Computed values

According to r2SCAN+rVV10, an Al atom (bonded to 3 Cl, and to 3 Ru of the surface) of intact adsorbed AlCl3 on clean Ru(0001) (areal coverage of 0.99 per square nanometer) (remark: at best metastable, as a reacted form is lower) has a shortest Al-Cl bond distance of 2.11 Å, a maximum Al–Cl bond length of 2.28 Å, a shortest Al–Ru_surf bond distance of 2.49 Å, a d_max(Al–Ru) to the surface of 2.93 Å and a z coordinate relative to the highest non-hydrogen atom of the slab without adsorbate of 2.2 Å.
According to a mean-field microkinetic model on RPBE//rev-vdW-DF2 (worse than guessing on published processes), thermal ALD of Al3Sc on Al/Sc-terminated Al3Sc(111) using ScCl3 and then Al(CH3)3 (doses: 10 Pa for 2 s then 100 Pa for 10 s, with 5 s purges) (remark: this model missed its lab check; saturation is unsure, as dense layers rebuild the surface; the cycles deposit an excess of the co-reactant's metal, with solid C favoured) has a net Al deposition per ALD cycle at 400 °C of 2.3 atoms/nm² and a net Sc deposition per ALD cycle at 400 °C of 0.0050 atoms/nm².
According to a collision-limit estimate on ωB97M-V//PBE0-D3(BJ), the gas-phase reaction NiMe2(cod) → NiMe(cod) + Me (cod: 1,5-cyclooctadiene) (remark: not checked against measurements; unsure, as CCSD(T) disagrees) has a log10 of the upper-bound first-order rate constant (s⁻¹) in the high-pressure limit at 200 °C of 0.5, a log10 of the upper-bound first-order rate constant (s⁻¹) in the high-pressure limit at 300 °C of 3.8 and a log10 of the upper-bound first-order rate constant (s⁻¹) in the high-pressure limit at 400 °C of 6.0.
At the transition-state theory on ωB97M-V//r2SCAN+rVV10 level, the reaction O-H* + HfCl4 → O-HfCl3* + HCl on OH-terminated α-cristobalite SiO2(101) (single silanols, 4.9 OH/nm²) (10 Pa gas pressure, 1.63 nm² cell) (remark: r2SCAN+rVV10 missed its lab check on sticking probabilities; a higher saddle may lie on the way) shows a log10 of the net rate per site in s⁻¹ at 150 °C, ignoring competing reactions of 4.2, a log10 of the net rate per site in s⁻¹ at 250 °C, ignoring competing reactions of 4.1, a log10 of the net rate per site in s⁻¹ at 350 °C, ignoring competing reactions of 4.0 and a log10 of the net rate per site in s⁻¹ at 450 °C, ignoring competing reactions of 3.8.